r2SCAN+U gives RbFeO3 (space group Pnma, #62) a density of 3.63 g/cm^3 and a decomposition energy ΔEd (compound minus competing phases) of 232 meV/atom.
LDA predicts that Mo2FeB2 (space group P4/mbm) has a density of 8.95 g/cm^3, a decomposition energy ΔEd (compound minus competing phases) of 57 meV/atom and an electronic DOS g(EF) of 0.55 per eV per atom. As measured, it has a density of 8.441 g/cm³.
the study of doping limits (r2SCAN+rVV10, against HSE06's band edges) predicts that SrGaSbO (space group P63mc) has a p-type doping limit relative to the valence band maximum of -0.92 eV and a CBM energy minus n-type Fermi-level pinning energy of 0.08 eV.
r2SCAN+U, at the ground state's structure predicts that gamma-yttrium pyrosilicate has a Ce(III) 5d level depth below EC (est.) of 0.70 eV.
r²SCAN gives Dy3YN4 (space group P63/mmc, #194) a bulk modulus B0 of 141 GPa.
r2SCAN+rVV10 gives Hg3Bi4Sb2 (space group P-1, #2) a net magnetization of 0.00 Bohr magnetons per atom.
r2SCAN0 predicts that Sr16Hf15PoO48 (space group P-1, #2) has a computed VBM–CBM gap of 5.46 eV.
r²SCAN gives the (1 0 0) Mo5Ge3 surface (space group I4/mcm, #140) a workfunction of 4.05 eV.
r²SCAN gives Ta3Al2C (space group P4132, #213) a net magnetization of 0.00 Bohr magnetons per atom.
HSE06 predicts that SmWN3 (space group Pna21, #33) (remark: 4f levels left out) has a computed minimum direct band gap of 2.02 eV and a computed band-gap energy (incl. SOC) of 1.99 eV.
PET-OMat corrected by r2SCAN+U, by classical dynamics gives CuNiAsO4 (space group P-1, #2) (element: Cu, temperature: 600, vacancies: 0) (remark: an upper limit) a log₁₀ D*_Cu (600 K, perfect crystal, value or upper limit) of -7.35 log₁₀ of cm²/s and a log10 partial ionic conductivity of copper at 600 K with no defects introduced (DFT-corrected force-field MD, value or upper bound) of -2.72 S/cm.
r²SCAN gives the (1 1 0) BiP7 surface (space group P213, #198) a surface energy γ of 0.22 J/m².